r2SCAN+rVV10 gives NaMgBi2 (I4/mmm) a ΔEf of -0.3 eV per atom.
r2SCAN meta-GGA predicts that HgZn2Te3 (Cc) has a ΔEf of -0.4 eV per atom.
r2SCAN meta-GGA gives Mn2Fe7 (P-3m1) a ΔEf of 0.1 eV per atom.
r2SCAN+rVV10 predicts that gold iridium telluride (AuIrTe4) (#10) has a ΔEf of -0.2 eV per atom.